| Compound | Space group | System | Theory | Result | experimental value |
|---|---|---|---|---|---|
| Be₂B₉N₉ | R3m | - | r2SCAN | net spin moment 0.02 Bohr magnetons per atom | - |
| Cs₂MnTeO₆ | P6̄m2 | - | r2SCAN+U | volumetric mass density 4.84 g cm⁻³; decomposition energy (negative if stable) 39 meV per atom | - |
| Fe₅Sn | F4̄3m | - | r2SCAN | V/N 13.3 A^3/atom | - |
| CrSeCl | P3m1 | double counting: following, kelvin: 600 | PBEsol+DMFT at 600 K | magnetic-ion character at the poorer band edge in DMFT, set to 0 if gapless or if a wide band determines the gap 56 %; DMFT average long-lived local moment per Cr atom 3.2 μ_B | - |
| cobalt monogermanide | Pnma | NSP calculation | r2SCAN | enthalpy of formation -0.04 eV atom⁻¹ | - |
| Sr₂ThS₃ | P6₃/mmc | - | r2SCAN+rVV10 | computed band-gap energy 0.00 eV | - |
| KMnO₂ | P2₁/m | - | r2SCAN+U+rVV10 | enthalpy of formation -1.96 eV atom⁻¹ | - |
| Fe₇O₈ | Immm | - | r2SCAN+U | computed smallest direct band-gap energy Eg,dir 1.03 eV | - |
| Ba₃In₃Ge₂₀ | Pm3̄n | - | r2SCAN | net spin moment 0.00 Bohr magnetons per atom | - |
| W₃Re | Pm3̄n | - | PET-OMat, harmonic (on a structure that the potential relaxed and DFT didn't) | frequency of the softest zone-centre optic mode with a machine-learning interatomic potential (negative when imaginary) 100 1/cm; maximum phonon frequency at Γ from a machine-learned interatomic potential (no NAC) 243 1/cm; MLIP-predicted frequency of the softest cell-doubling mode (negative for an unstable mode) 71 1/cm; imaginary soft-mode frequency from an ML potential (most negative value, 0 if none) 0 1/cm; maximum phonon frequency (machine-learning potential) 247 1/cm; MLIP-predicted mean phonon wavenumber 139 1/cm | - |
| Ti₂Mn₂BeSi | C2/m | - | r2SCAN | net spin moment 0.45 Bohr magnetons per atom | - |
| double perovskite Ca₂CoReO₆ | - | - | r2SCAN+U | net spin moment 0.20 Bohr magnetons per atom | - |
| lonsdaleite (C) | P63/mmc | - | HSE06 | computed smallest direct band-gap energy Eg,dir 6.35 eV | C (diamond, Fd-3m): smallest direct gap 7.2 eV (298 K) |
| Cs3Cu3As2 | R-3m | - | PBE | computed band-gap energy 1.31 eV | - |
| Rb₃Pt₂Sc₃S₁₀ | Cm | - | HSE06 | computed band-gap energy 1.72 eV | - |
| NiFeO(AsO₄) | Pnma | - | r2SCAN+U | volumetric mass density 4.82 g cm⁻³; decomposition energy (negative if stable) 12 meV per atom | - |
| RbMnO₂ | P2₁/c | - | r2SCAN+U+rVV10 | V/N 13.6 A^3/atom | - |
| Cs₂EuAlO₄ | I4̄ | - | PBEsol | energy to promote an f electron to empty band states (Hubbard-I limit) 8.1 eV | - |
| PtVO4 | I41md | - | r2SCAN+rVV10 | maximum magnetic moment on an individual atom 0.83 μ_B; μ_0M_s 0.00 T; energy of the lowest non-ferromagnetic order relative to the ferromagnetic state -7 meV per magnetic atom | - |
| NaLiB2O4 | P21 | - | r2SCAN | bulk modulus B 37 GPa | - |
| Cr(BF₄)F | C2/c | - | r2SCAN+rVV10 | volumetric mass density 2.96 g cm⁻³; decomposition energy (negative if stable) 33 meV per atom; cohesive energy 4.98 eV atom⁻¹ | - |
| Cs₂BF₃(BF₄)₂ | C2 | - | PBEsol | computed band-gap energy 7.40 eV | - |
| Ag₂BaGeS₄ | I4̄2m | - | HSE06 | computed band-gap energy 1.66 eV | band gap 2.12 eV (tetragonal) |
| Sr₂MnGaO₅ | Cmc2₁ | - | r2SCAN | net spin moment 0.44 Bohr magnetons per atom | - |
| YIn | P4/mmm | NSP calculation | r2SCAN | enthalpy of formation -0.61 eV atom⁻¹ | - |
| Li₂RuSi | F4̄3m | - | r2SCAN | V/N 12.1 A^3/atom | - |
| CaMnO₂ | Fd3̄m | - | r2SCAN+rVV10 | volumetric mass density 4.37 g cm⁻³; decomposition energy (negative if stable) 36 meV per atom; cohesive energy 5.41 eV atom⁻¹ | - |
| CoSn | P6/mmm | - | PBE | enthalpy of formation -0.09 eV atom⁻¹ | formation enthalpy -30.1 kJ/mol (298 K) |
| LiLaPtIn₃ | Cmcm | NSP calculation | r2SCAN | V/N 23.8 A^3/atom | - |
| TmScPt₄Sn₂ | P4/mmm | - | PBE | V/N 18.8 A^3/atom | - |
| AgNiCl4 | P2/m | - | r2SCAN+U | net spin moment 0.00 Bohr magnetons per atom | - |
| PbHgO2 | R-3m | - | r2SCAN+rVV10 | enthalpy of formation -0.77 eV atom⁻¹ | - |